| formula | space group | system | method | remark | result |
|---|---|---|---|---|---|
| rhombohedral AlLaO3 | R-3c | nitrogen–hydrogen complex (N_{O}–H_{i}), charge 0, C1 symmetry, atom: the defect's H, with 1 N and 2 La as neighbours | r2SCAN | - | on-site force constant (stiffest axis, with all other atoms held) 44.5 eV/Å²; on-site force constant (middle axis, with all other atoms held) 3.80 eV/Å²; on-site force constant (softest axis, with all other atoms held) 1.56 eV/Å²; harmonic zero-point energy with H less that with D 90 meV |
| gaseous Fe(CO)3(thf) | - | name: tricarbonyl(tetrahydrofuran)iron | ωB97M-V without VV10//ωB97X-D3(BJ) | - | dipole moment 7.34 D |
| gaseous Mo(acac)3⁺ | - | triplet, cation of: tris(acetylacetonato)molybdenum | ωB97X-D3(BJ) | - | shortest Mo-O distance (center to ligand) 1.966 Å; longest Mo-O distance (center to ligand) 2.043 Å; smallest O-Mo-O angle 85 degrees; largest O-Mo-O angle 178 degrees |
| a-SiO2 with 4.1 F atoms/nm² | - | etch step (*O)SiF3 + HF(g) + NH3(g) → *OH + NH3(g) + SiF4(g) (HF breaking the last Si-O back bond, with NH3 as the proton's relay; once the site has reacted with 2 HF), at the Si that starts bonded to F at 1.56, F at 1.57, F at 1.57 and O at 1.60 Å, whose 1.60 Å bond breaks, 1.45 nm² cell | RPBE//r2SCAN+rVV10 | not checked against measurements; one patch of a glass that a learned potential made; one site of one small amorphous model; the surface is metastable, as it has a lower form | reaction energy (from the separated reactants to the separated products) -0.66 eV; reaction energy (from the separated reactants to the adsorbed products, before desorption) -0.01 eV; desorption energy of both gaseous products -0.65 eV |
| gaseous SiCl2(OtBu) | - | name: (tert-butoxo)dichlorosilicon | binary-encounter-Bethe (BEB) theory on G0W0 levels//ωB97X-D3(BJ) | not checked against measurements | electron-impact ionization rate coefficient (Maxwellian electrons, kT = 2 eV) 4.3e-16 m³/s; electron-impact ionization rate coefficient (Maxwellian electrons, kT = 3 eV) 3.8e-15 m³/s; electron-impact ionization rate coefficient (Maxwellian electrons, kT = 5 eV) 2.7e-14 m³/s; electron-impact ionization rate coefficient (Maxwellian electrons, kT = 10 eV) 1.5e-13 m³/s |
| a free-standing (10-10) film of 6 cation layers cut from wurtzite (P63mc) AlN | - | 3×2 cell, bare, doped with 1 Lu for Al per 92 Å² cell, dopants in the outermost cation layer | r2SCAN+rVV10 | not checked against measurements | solution energy (taking up rock-salt LuN and giving off wurtzite AlN) 0.098 eV per Lu; change on doping in the vacuum-level step (face near the dopants minus far face) -0.72 eV |
| TiN(111), Ti-terminated, no adsorbates | - | etch step SF6(g) → 6 F (each on 3 Ti) + S (on 3 Ti) (SF6 breaking its S-F bond), 0.93 nm² cell | RPBE//r2SCAN+rVV10 | not checked against measurements; its electronic state is in doubt; r2SCAN+rVV10's magnetism here may be an artefact | adsorption energy before reaction (negative if bound) 0.17 eV |
| Mo atom inserted into amorphous SrTiO3 | - | charge 0, mean over cells' lowest sites | r2SCAN | a learned potential made the glass | Bader charge of Mo 1.12 e; net spin moment 0.0 μB |
| reaction NiO(iPr-dad)* → NiO* + iPr-dad* on Ni(111) | - | iPr-dad: 1,4-diisopropyl-1,4-diazabutadiene | rev-vdW-DF2 | - | Ni-N distance in the transition state (breaking bond) 2.99 Å; magnitude of the transition state's imaginary frequency (rigid slab) 36 cm-1; net Bader charge on the adsorbate in the transition state -1.19 e; zero-point correction to the forward barrier -0.06 eV |
| In-Zn-O in the amorphous phase (In:Zn at. ratio 5:1) | - | O atom (neighbours In at 2.11 Å (which has 5 O), In at 2.12 Å (6 O), In at 2.13 Å (4 O); 2.41 Å from the defect) at an O vacancy (charge +2; the missing O was bonded to 4 In; nearest metals In at 2.4 Å, In at 2.4 Å, In at 2.6 Å, In at 2.7 Å and In at 3.6 Å) | r2SCAN ΔSCF | not checked against measurements; a learned potential made the glass; without the cell's charged background, about 0.2 eV higher per unit of positive charge | core-level O 1s binding-energy shift (relative to its element's mean in the defect-free film) 0.29 eV |
| oxidative attack of HO2⁻ on the Si–Si bond of the Si(OH)3–Si(SiH3)3 cluster model of Si in water | - | 3 further explicit waters, etchant at 1 mol/L, multistep oxidation | ωB97M-V/SMD//B3LYP-D4 | this method missed its lab check; the change with temperature is unreliable | Gibbs energy barrier at 80 °C (largest rise from the reactants or any minimum reached first) 42.0 kJ/mol; log10 of the Eyring rate per bond in s⁻¹ (80 °C, 1 mol/L of etchant) 6.7 |
| the product complex of the gas-phase ligand exchange BH2Br + AlH3 → BH3 + AlH2Br | - | singlet | ωB97X-D3(BJ) | - | Al-Br distance (bond that the reaction forms) 2.24 Å; Al-Br Mayer bond order (bond that the reaction forms) 1.20 |